## K7Na7Ta2Nb12O28 (space group P-3)
HSE06, on r2SCAN+rVV10's cells results
strain-induced change in E_g (HSE06, 1% in-plane tension): -248 meV